ZnIr₃ (space group Pmmn) was studied in r2SCAN, where its formation energy per atom equals 0.00 eV/atom. Within r2SCAN, calcium fluoroberyllate (space group I4₁/amd) is found to have a mean atomic volume of 12.0 A^3/atom. Si(111) with mixed Br/CH₃/P termination (1/3 ML each) under −2% strain was studied in PBEsol, where its E_graft equals -0.231 eV per site. Within r2SCAN+rVV10, HfNF (space group Fmmm) is found to have a net magnetic moment μ of 0.00 μ_B/atom. the SnZnIrLaSi (101) surface (space group P4/nmm) was studied in r2SCAN, where its surface energy γ equals 1.19 J m-2. Within r2SCAN, single-layer MoS₂ after addition of 2 C and 2 H and removal of 2 S (structure 298352) is found to have a net change in energy since the start of 0.04 eV. Within r2SCAN, CaLi₂SiSe₄ (space group I4̄2m) is found to have a net magnetic moment μ of 0.00 μ_B/atom. the RuBaSi (001) surface (space group P4/nmm) was studied in PBE, where its surface energy γ equals 0.14 J m-2. GaBeCuCl₆ (space group Cc) was studied in DD-r2SCANH with spin-orbit coupling, where its theoretical band-gap energy equals 6.85 eV. In₃KS₄ (space group I422) was studied in r2SCAN+rVV10, where its density equals 4.29 g cm⁻³, its E_compound − E_competing phases equals 76 meV per atom and its E_coh equals 3.50 eV/atom. Zn3S2F2 (space group C2) was studied in r2SCAN+rVV10, where its mean atomic volume equals 16.3 A^3/atom. BeNiMg₂Si₂ (space group Pmn2₁) was studied in r2SCAN, where its mean atomic volume equals 14.3 A^3/atom.